| formula | system | theory | remark | result |
|---|---|---|---|---|
| diamond-structure Ge (Fd-3m) in which B replaces 0.463% of the atoms (N_B = 2.0×10²⁰ cm⁻³) | periodic array of neutral dopants, at the undoped r2SCAN lattice, no spin-orbit coupling, conduction band edge taken at L | TASK on r²SCAN geometries | not checked against measurements | Fermi level below the valence band edge (undoped host with as many holes in rigid bands) 0.170 eV; density of states at the Fermi level (undoped host with as many holes in rigid bands) 1.9e+21 per eV per cm³ |
| hexagonal 2H-MoTe2 (P63/mmc) with Mo sites 3.12% occupied by Nb (4.1×10²⁰ dopants/cm³) | bulk layered crystal, periodic array of neutral dopants, at the undoped r2SCAN+rVV10 lattice, no spin-orbit coupling | TASK on r²SCAN+rVV10 geometries | not checked against measurements; the sampled k-points may miss some valleys | Fermi level below the valence band edge 0.087 eV; Fermi level below the conduction band edge 1.148 eV |